{"formula": "TiHfN2", "sg": "I41/amd, tetragonal", "case": "neutral Hf vacancy (V_Hf), 32 atoms per supercell", "xc": "r²SCAN", "remark": "doubtful", "k (589 nm)": 1.807}
{"formula": "Cu3AgCa2P4", "sg": "P-4m2, tetragonal", "xc": "GGA-PBEsol", "remark": "doubtful", "k (589 nm)": 1.981}
{"formula": "Zn8SeTe7", "sg": "Pmm2", "xc": "r²SCAN", "remark": "doubtful", "k (589 nm)": 0.131, "k (193 nm)": 2.225}
{"formula": "pyrite-type SnO2", "sg": "Pa-3", "xc": "TPSS", "remark": "doubtful", "k (589 nm)": 0.182}
{"formula": "ZrSe", "sg": "I41md, tetragonal", "xc": "HSE", "remark": "doubtful", "k (589 nm)": 2.659}
{"formula": "AuAgV4S8", "sg": "Cm, monoclinic", "xc": "GGA-PBEsol", "remark": "doubtful: two programs disagree under PBEsol", "k (589 nm)": 1.680}
{"formula": "germanium(IV) sulfide (GeS2)", "sg": "P42/nmc, tetragonal", "xc": "rev-vdW-DF2", "remark": "doubtful", "k (589 nm)": 0.195, "k (193 nm)": 1.884}
{"formula": "NaCl-type mercuric sulfide", "xc": "GGA-PBEsol", "remark": "doubtful", "k (589 nm)": 0.700}
{"formula": "RbCsAu4AsP", "sg": "F222", "xc": "GGA-PBEsol", "remark": "doubtful", "k (589 nm)": 2.235}
{"formula": "bcc elemental silver", "xc": "r²SCAN", "remark": "doubtful: two programs disagree under PBEsol", "k (589 nm)": 3.050, "real refractive index (193 nm)": 1.087, "k (193 nm)": 1.078, "lab value": "Ag (Fm-3m): refractive index 0.075 (at 700 nm, bulk metal)"}
{"formula": "Ga3AlInSb5", "sg": "Cm, monoclinic", "xc": "r²SCAN+D4", "remark": "doubtful", "k (589 nm)": 1.506}
{"formula": "ScHfAs", "sg": "Pmm2, orthorhombic", "xc": "TPSS", "remark": "doubtful", "k (589 nm)": 2.508}
{"formula": "GaInS2", "sg": "I4/mcm, tetragonal", "xc": "GGA-PBEsol", "remark": "doubtful", "k (589 nm)": 0.345}
{"formula": "IrHf2Si2", "sg": "P4/mbm, tetragonal", "xc": "r²SCAN", "remark": "doubtful: two programs disagree under PBEsol", "k (589 nm)": 2.158}
{"formula": "Ti3O4", "sg": "Fmmm, orthorhombic", "xc": "GGA-PBEsol", "remark": "doubtful: two programs disagree under PBEsol", "k (589 nm)": 3.263, "k (193 nm)": 0.946}
{"formula": "Ag5NaAs2S8", "sg": "Pm, monoclinic", "xc": "r²SCAN", "remark": "doubtful", "k (589 nm)": 0.434}
{"formula": "PtMgO3", "sg": "R3c, rhombohedral", "case": "Cu replacing Mg (Cu_Mg), substituted fraction x = 1/8", "xc": "GGA-PBEsol", "remark": "doubtful", "k (589 nm)": 1.304}